Compound  Space group  Case  Method  Atomic RMSD from ideal lattice sites [Å]  max. principal strain vs. ideal crystal of equal volume, any cell, ±2 % points [%]
Al$_3$Sc (scandium trialuminide)  Pm$\bar{3}$m, cubic  randomly distributed substitutional Mg on Al sites, Al-site fraction 16%, overall site fraction 12.0/100  DFT-PBEsol  0.05  0.1
Rh (elemental rhodium)  Fm$\bar{3}$m, cubic  randomly distributed substitutional Hf on Rh sites, 2.9 defects per 100 lattice sites  DFT-PBEsol  0.03  0.1